## alpha-alumina, C–N complex (C_Al–N_O), charge -1, spin 1/2, about C1 symmetry, nucleus: Al with 5 O at 1.76 to 2.08 Å and 1 N at 1.99 Å, 2.96 Å from the atom with the most spin
DD-PBE0 on HSE06 geometries results
remark: this charge is never the stable one; the isotropic part lacks core polarization
isotropic ²⁷Al hyperfine coupling a: 64.5 MHz
axial ²⁷Al hyperfine coupling b (A∥ = a + 2b): 3.80 MHz